DFT results

Q: What does r²SCAN give for antifluorite Mg2Ge (Fm-3m)?
A: The relative energy of the rutile phase is 210 meV/atom.